DFT results

VFrTe2 (001) surface (space group C2/c), d_slab = 5.6 Å by DFT (r2SCAN) → surface energy per unit area 0.35 J/m^2
ordered HfSe0.5Te1.5 (space group Pm), two-dimensional structure, 3 monolayers by r2SCAN+D3(BJ) → mean density of states in a window of roughly ±0.2 eV centred on EF 0.106 states/eV per atom
Cr8MoVNb2 (space group P-4m2) by PET-OMat-S (machine-learned potential) → excess enthalpy over a mechanical mixture of F-43m NbVCr4 and F-43m NbMoCr4 1.695 meV atom⁻¹
ordered PbS0.2Se0.4Te0.4 (010) surface (space group C2/m), d_slab = 4.4 Å by HSEsol → computed energy gap 1.87 eV
TaYGe (100) surface (space group P4/nmm), d_slab = 6.0 Å by hybrid DFT (HSE06) → electron work function 3.82 eV
PdCoTi4 (space group P4/mmm), neutral vacant titanium site (VTi) (14-fold site), pure-element reservoirs, 24-atom supercell by PET-OMat-S (machine-learned potential) → defect formation energy 2.51 eV
Bi2SbTe (space group R-3m) by MS0 (remark: doubtful: it includes the strain energy of another functional's geometry) → enthalpy of formation -0.03 eV/atom
In2Cu2AgNi (11-20) surface (space group P3m1), d_slab = 8.8 Å by DFT (PBEsol) → mean density of states in a window of roughly ±0.2 eV centred on EF 0.431 states/eV per atom
double perovskite La2MgGeO6, aluminum incorporated on the germanium sublattice (AlGe), 1/4 substitution by DFT (r2SCAN) → length of lattice vector a 5.525 angstrom, unit-cell parameter c 13.29 angstrom, mean dopant–neighbour distance over the 6 closest atoms 1.905 angstrom, relative change in volume per atom -0.203 %
W3V2Ta (space group P4/mmm) by r2SCAN-L → mean density of states in a window of roughly ±0.4 eV centred on EF 0.851 states/eV per atom
LaY3HfZr3O14 (space group R-3m) by DFT (r2SCAN) → V/N 13.4 Å3/atom
Mn8Ta3Ti (space group P3m1), neutral vacant manganese site (VMn) (site 1 of 4), 36 atoms per supercell by DFT (r2SCAN) (remark: doubtful: the cells may be in different spin or electronic states, so their differences needn't come from the stated change) → mean density of states in a window of roughly ±0.4 eV centred on EF 0.862 states/eV per atom, spin polarization near EF -1.68 %, net μ_spin per cell 26.35 Bohr magnetons, max. atomic spin moment ms 2.882 Bohr magnetons
NaKTeBr6 (11-20) surface (space group P312), d_slab = 14.7 Å by DFT (r2SCAN) → surface energy per unit area 0.23 J/m^2
Al2In4N3P3 (space group Cm) by optPBE-vdW → mean density of states in a window of roughly ±0.4 eV centred on EF 0.105 states/eV per atom
AlY2Mg (space group P4/mmm), neutral yttrium-on-aluminum antisite defect (YAl), 32 atoms per supercell by TASK → mean density of states in a window of roughly ±0.4 eV centred on EF 0.658 states/eV per atom
Ti2Ni3Cu3 (space group R32), neutral B interstitial, 32-atom cell, from the pure elements by DFT (LDA) (remark: doubtful: it includes the strain energy of another functional's geometry) → defect formation energy 0.40 eV